α-cristobalite SiO2(101) with 4.9 single silanols per nm², Si atom (in a molecule with no bond to the surface; bonded to 3 H and N) of intact adsorbed SiH3(NEt2), coverage 0.61 per nm² by r2SCAN on r2SCAN+rVV10 geometries => Si Bader charge (ground state) 2.71 e, Bader charge on Si in the core-hole state, including the charge of the hole 2.05 e, adsorbate's uptake of Bader electrons in response to core ionisation (overstates the charge transfer) 0.06
clean hexagonal La2O3(0001), Si atom (bonded to 2 C and 2 N, and to O of the surface) of intact adsorbed SiMe2(NMe2)2, coverage 0.83 per nm² by r2SCAN on r2SCAN+rVV10 geometries => Si Bader charge (ground state) 2.94 e
4H-SiC in P63mc, Al on Si's site next to N on C's site, 4H polytype, charge 0, on the Si site with 4 C at 1.88 to 1.89 Å and the C site with 4 Si at 1.88 to 1.90 Å by DFT (r2SCAN) => ⟨q_Bader⟩ over 3 Si atoms at 2.4 Å from the defect centre 2.79 e, ⟨q_Bader⟩ over 3 C atoms at 2.5 Å from the defect centre -2.78 e, ⟨q_Bader⟩ over 4 C atoms at 3.2 Å from the defect centre -2.73 e, ⟨q_Bader⟩ over 2 C atoms at 3.6 Å from the defect centre -2.74 e, ⟨q_Bader⟩ over 2 C atoms at 3.8 Å from the defect centre -2.74 e
clean (010)-oriented NiSi surface (Pnma convention, b shorter than a and c), Si atom (bonded to 3 H and N, and to 2 Ni of the surface) of intact adsorbed SiH3(NEt2), coverage 0.89 per nm² by r2SCAN on r2SCAN+rVV10 geometries (remark: the thin slab distorts; the surface is metastable, as it has a lower form) => Si Bader charge (ground state) 2.21 e, Bader charge on Si in the core-hole state, including the charge of the hole 1.13 e, adsorbate's uptake of Bader electrons in response to core ionisation (overstates the charge transfer) 1.04
monoclinic HfO2(010) between Mo(110) electrodes with 5.6 more O per nm², added Si atom (bonded to 8 Mo at 2.47 to 3.05 Å; 0.4 Å into the electrode from the electrode's outer plane) at Si on Mo's site (0.4 Å into the electrode from the electrode's outer plane) in a stack by DFT (r2SCAN) (remark: one small model of the interface; includes a wider rearrangement of the stack) => Si Bader charge (ground state) -0.44 e
CoSi in P213, B20 structure by DFT (r2SCAN) => QTAIM atomic charge of Si at the site neighbouring 7 Co and 6 Si 0.56 e, QTAIM atomic charge of Co at the site neighbouring 7 Si and 6 Co -0.56 e
OH- and H-passivated Si(100)-2×1 (one of each per dimer, OH lining one side of the row and H the other), Si atom (in a molecule with no bond to the surface; bonded to O and 3 C) of intact adsorbed SiMe3(OEt), coverage 0.85 per nm² by r2SCAN on r2SCAN+rVV10 geometries (remark: the surface is metastable, as it has a lower form) => Si Bader charge (ground state) 2.88 e, Bader charge on Si in the core-hole state, including the charge of the hole 2.14 e, adsorbate's uptake of Bader electrons in response to core ionisation (overstates the charge transfer) 0.06
F/a-HfO2 at 6.7 F atoms nm⁻², Si atom (bonded to N and 3 C; one of 2 alike) of intact adsorbed SiMe3(NHSiMe3), coverage 0.84 per nm² by r2SCAN on r2SCAN+rVV10 geometries (remark: one small patch, and a learned potential made the glass; the surface is metastable, as it has a lower form) => Si Bader charge (ground state) 2.85 e, Bader charge on Si in the core-hole state, including the charge of the hole 1.98 e, adsorbate's uptake of Bader electrons in response to core ionisation (overstates the charge transfer) 0.08, initial-state Si 2p3/2 CLS range over like atoms (max − min) 0.27 eV
alpha-Al2O3 in R-3c, Zn_Al–Si_Al complex, charge 0, atom: Si with 6 O at 1.82 Å, part of the defect by DFT (r2SCAN) => net Bader charge on Si in the ground state 3.24 e
pristine (001) facet of C54-type TiSi2, Si atom (bonded to 4 O, and to Si of the surface) of intact adsorbed Si(OEt)4, coverage 0.64 per nm² by r2SCAN on r2SCAN+rVV10 geometries (remark: the thin slab distorts; the surface is metastable, as it has a lower form) => Si Bader charge (ground state) 2.38 e, Bader charge on Si in the core-hole state, including the charge of the hole 2.07 e, adsorbate's uptake of Bader electrons in response to core ionisation (overstates the charge transfer) 0.94
GaP, Si_Ga–Si_Ga complex, charge 0, atom: Si with 4 P at 2.27 to 2.56 Å and 1 Si at 2.54 Å, part of the defect by DFT (r2SCAN) => net Bader charge on Si in the ground state 1.65 e